| compound | symmetry | system | theory | remark | result |
|---|---|---|---|---|---|
| BaCa3Se4 | I4/mmm | - | DFT-PBEsol | - | energy relative to the P4/mmm order 5.266 meV/atom; hole mass (harmonic mean over directions) 0.414 m_e |
| TaPd9Ga2 | I4/mmm | I4/mmm site ordering, fraction of unlike pairs = 67% | HSEsol | doubtful: it includes the strain energy of another functional's geometry | energy relative to the P4/mmm order 20.93 meV/atom |
| ordered PbSe0.5Te0.5 | Imma | - | DFT-HSE06 | - | energy relative to the P4/mmm order -13.56 meV/atom |
| Co2NiIn3 | I4/mmm | I4/mmm site ordering, fraction of unlike pairs = 56% | MACE-MPA-0 (machine-learned potential) | - | energy relative to the P4/mmm order 1.742 meV/atom |
| Ti3Ru2Cu | I4/mmm | I4/mmm site ordering, fraction of unlike pairs = 56% | WC | doubtful: it includes the strain energy of another functional's geometry | energy relative to the P4/mmm order 15.34 meV/atom |
| Sc4Ru3Pd | Cmmm | - | DFT (LDA) | doubtful: it includes the strain energy of another functional's geometry | energy relative to the P4/mmm order -7.810 meV/atom |
| MgZrGa6 | C2/m | ordered variant in C2/m | r2SCAN+D3(BJ)-ATM | doubtful: it includes the strain energy of another functional's geometry | energy relative to the P4/mmm order -0.531 meV/atom |
| CrPd9Au2 | I4/mmm | I4/mmm site ordering, fraction of unlike pairs = 56% | MACE-MPA-0 (machine-learned potential) | - | energy relative to the P4/mmm order 1.305 meV/atom |
| ordered Ba0.75Ca0.25S | I4/mmm | - | RPA@r2SCAN | - | energy relative to the P4/mmm order -2.253 meV/atom |
| MoTlOF2 | P4/mmm | ordered variant in Pmmm | BLYP | doubtful: it includes the strain energy of another functional's geometry | energy relative to the P4/mmm order -0.022 meV/atom |
| FeCo2Al3 | I4/mmm | I4/mmm site ordering, fraction of unlike pairs = 56% | EAM (force field) | - | energy relative to the P4/mmm order -3.241 meV/atom |
| Ti2RuNi2Si5 | P4mm | - | SevenNet-l3i5 (machine-learned potential) | - | energy relative to the P4/mmm order 56.85 meV/atom |